We ran DFT (PBEsol) on W4V2C3N3 (P3m1) (with the lattice vectors of Nb2W4C3N3) and found that its DOS within ~0.4 eV of EF is 0.337 states/eV per atom, its VRH shear modulus G is 201.1 GPa, its polycrystalline Young's modulus (Hill) is 482.4 GPa, its elastic tensor component C11 is 544.5 GPa, its elastic tensor component C12 is 128.2 GPa and its elastic tensor component C13 is 101.8 GPa.
When ordered Mg0.2Cd0.8S0.6Se0.4 (R3m) is calculated with HSE12, the calculated smallest valence-to-conduction band gap at the same k-point is 2.039 eV and the directionally averaged hole effective mass (harmonic mean) is 0.423 mₑ.
We ran MS2 on InAl3PSb3 (R3m) (on the lattice of GaAl3PSb3) and found that its calculated smallest valence-to-conduction band gap at the same k-point is 0.843 eV.
We ran DFT-LDA on Mg4Sn3 (Immm) (at 1 GPa) and found that its DOS within ~0.2 eV of EF is 0.369 states/eV per atom.
When TiSrH4 (R-3m) is calculated with r2SCAN meta-GGA, the frequency of the lowest Γ-point optical mode (negative values denote imaginary frequencies) is 126.0 cm^-1.
When ordered Cu2Zn0.5Cd0.5O4 (F-43m) is calculated with SevenNet-l3i5 (machine-learned potential), the ΔHf is -0.60 eV atom⁻¹.
When TiNi (P-3) (+0.5% uniaxial strain parallel to [0001]) is calculated with DFT (PBEsol), the DOS within ~0.4 eV of EF is 1.181 states/eV per atom, the energy relative to the unstrained structure is 0.107 meV atom⁻¹ and the uniaxial stress (tension positive) is 0.485 GPa.
When Ir3Co4 (Immm) (at 9 GPa) is calculated with LDA (VWN), the DOS within ~0.2 eV of EF is 1.358 states/eV per atom, the spin polarisation in the vicinity of the Fermi level is 1.07 % and the maximum spin magnetic moment on a single atom is 0.781 Bohr magnetons.
When hexagonal VSi2 is calculated with MS-B86bl, the calculated band gap Eg is 0.00 eV. Measurements on it find a band gap of 0 eV (a metal, no gap).
When BiSc4Se3 (Fmmm) is calculated with r2SCAN+SOC, the DOS within ~0.4 eV of EF is 0.583 states/eV per atom.
When Sc4Ni3In (R-3m) is calculated with r2SCAN meta-GGA, the average volume per atom is 17.3 Å³ per atom.
When Nb6SrO16 (Amm2) is calculated with DFT (PBEsol), the average volume per atom is 12.8 Å³ per atom.